Compound; Symmetry; Case; Method; Theoretical electronic band gap [eV]
rhombohedral Pt6Fe7; R-3m, #166; (10-11) facet, 12.2 Å film; GGA-PBEsol; 0.00